Task: estimate the r2SCAN+rVV10 result for a surface Si atom (bonded to 3 Si, and to Cl of the adsorbate; 0.2 Å above the adsorbate-free surface's top heavy atom) beside reacted SiMe3Cl (split into C3H9Si (on Si) and Cl (on Si)) on bare Si(111), with adatoms and rest atoms (2×2) (coverage 0.65 per nm²) (remark: the real surface's full reconstruction is left out; other products may be lower).
Answer: min. Si-Si bond distance 2.45 angstrom, longest Si–Si bond length 2.46 angstrom and substrate–adsorbate bond distance d(Si–Cl) 2.08 angstrom